Calculated properties

1. transition state for diffusion of F into the N-terminated ε-TaN(10-11) surface, most weakly bound F adatom at a coverage of 4.8 atoms/nm² (4 per cell), the rest remaining adsorbed, between its most stable surface site and its most stable subsurface site within 2.15 Å of the surface: rev-vdW-DF2 (remark: the saddle leads to a state with a displaced host atom) wavenumber ν̃ of the lower of two localised F modes across the path in a static lattice 172 cm^-1, F vibrational frequency (higher of two transverse modes, frozen lattice) 421 cm^-1
2. atomic fluorine incorporated interstitially just below the Si-terminated (111) facet of NiSi₂, weakest-bound of 5 F_ads per cell (9.8 nm⁻²) taken to its lowest-energy site with depth between 2.58 and 5.16 Å, the rest remaining F_ads: rev-vdW-DF2 smallest of the three fluorine vibration frequencies in the rigid-lattice approximation 140 cm^-1, vibrational wavenumber of F in the frozen host (intermediate mode of three) 167 cm^-1, largest of the three fluorine vibration frequencies in the rigid-lattice approximation 205 cm^-1
3. one fluorine atom introduced into the amorphous Ta₅₀C₂₅N₂₅ structure, one structural model, energetically preferred site, distances to Ta: 2.08, 2.14, 2.50, 2.65 Å: r²SCAN (remark: a learned potential made the glass) lowest of the three local vibrational mode (LVM) frequencies of F in the frozen host 203 cm^-1, frequency of the second-lowest of the three fluorine vibrational modes with the host held fixed 306 cm^-1, highest of the three local vibrational mode (LVM) frequencies of F in the frozen host 482 cm^-1
4. one fluorine atom introduced into the amorphous Ti₄₂C₁₇N₄₁ structure, in one cell, at the most stable site, with nearby atoms Ti 1.96, Ti 2.03, N 2.52 Å away: r²SCAN (remark: a learned potential made the glass) lowest of the three local vibrational mode (LVM) frequencies of F in the frozen host 76 cm^-1, frequency of the second-lowest of the three fluorine vibrational modes with the host held fixed 360 cm^-1, highest of the three local vibrational mode (LVM) frequencies of F in the frozen host 440 cm^-1
5. subsurface F interstitial in Rh(110), 1.6 fluorine atoms per nm², in the most stable of the sites lying up to 2.15 Å under the surface: rev-vdW-DF2 (remark: a host atom moved far off its site) smallest of the three fluorine vibration frequencies in the rigid-lattice approximation 130 cm^-1, vibrational wavenumber of F in the frozen host (intermediate mode of three) 163 cm^-1, largest of the three fluorine vibration frequencies in the rigid-lattice approximation 401 cm^-1